formula  space group  case  theory  remark  result
monoclinic C7 Ge1 Si8  #6  +2.25% uniaxial strain along [001], other dimensions held  PBE  -  density of states within about 0.4 eV of the Fermi level 0.087 states/eV per atom; energy relative to the unstrained cell 6.309 meV/atom; uniaxial stress, positive in tension 7.689 GPa
CsMoF3  Pm-3m  on the lattice of CsMnF3  SCAN  doubtful  density of states within about 0.4 eV of the Fermi level 0.756 states/eV per atom
TiMoN2  P-6  -0.5% uniaxial strain along [1-100]  PBEsol  -  density of states within about 0.4 eV of the Fermi level 0.183 states/eV per atom; energy relative to the unstrained cell 0.361 meV/atom; uniaxial stress, positive in tension -2.046 GPa
VNbC2  Fd-3m  -  PBEsol  -  density of states within about 0.4 eV of the Fermi level 0.436 states/eV per atom; energy relative to the R-3m order 0.549 meV/atom
trigonal Cr4 Hf1 N6 Zr1  #156  on the lattice of HfZrTi4N6  PBEsol  doubtful  density of states within about 0.4 eV of the Fermi level 0.841 states/eV per atom
orthorhombic Ge3 Si3 Sr10  #22  -  PBEsol  doubtful  density of states within about 0.4 eV of the Fermi level 0.476 states/eV per atom
trigonal C6 Ta4 Ti1 W1  #156  -  PBEsol  -  density of states within about 0.4 eV of the Fermi level 0.317 states/eV per atom
monoclinic Cr1 Mo5 N8 Zr2  #10  +3.6% biaxial strain in the (001) plane  LDA  -  density of states within about 0.4 eV of the Fermi level 0.519 states/eV per atom; largest spin moment on one atom 0.023 μB
HfMo2N3  P-3m1  -  PBE  -  density of states within about 0.4 eV of the Fermi level 0.379 states/eV per atom
monoclinic Ge1 Si7 W4  #6  -0.8% biaxial strain in the (001) plane  PBE  -  density of states within about 0.4 eV of the Fermi level 0.148 states/eV per atom; energy relative to the unstrained cell 3.053 meV/atom; mean in-plane stress, positive in tension -4.352 GPa
hexagonal Co3 Cr1 Nb2  #194  -  rev-vdW-DF2  -  density of states within about 0.4 eV of the Fermi level 1.223 states/eV per atom
trigonal Cr1 Mo2 N6 Ta3  #156  +1% biaxial strain in the (0001) plane, other dimensions held  PBEsol  -  density of states within about 0.4 eV of the Fermi level 0.448 states/eV per atom; energy relative to the unstrained cell 4.536 meV/atom; mean in-plane stress, positive in tension 7.834 GPa